{"compound": "amorphous InGaZnO4 with a low mass density of 5.24 g cm⁻³", "system": "O atom (bonded to 1 Ga and 2 Zn; 3.91 Å from the defect) at interstitial H (charge -1; as a hydroxyl; nearest metals Zn at 2.3 Å, Zn at 2.6 Å, In at 2.9 Å, In at 3.0 Å and In at 3.3 Å)", "method": "r2SCAN", "remark": "such values missed their lab check; a learned potential made the glass; metals trap two of the electrons, and in HSE06 such forms are almost never as stable as charge +1", "quadrupole coupling C_Q of ¹⁷O [MHz]": 4.21, "field-gradient asymmetry η": 0.61}